Computed values

According to HSE06, W_Zn in zincblende zinc sulfide has a distance between W and its nearest neighbor S in the +2 charge state of 2.30 Å, an off-center displacement of W (charge state +2) of 0.04 Å, a distance between W and its nearest neighbor S in the 0 charge state of 2.32 Å, an off-center displacement of W (charge state 0) of 0.00 Å, a distance between W and its nearest neighbor S in the -1 charge state of 2.40 Å and an off-center displacement of W (charge state -1) of 0.27 Å.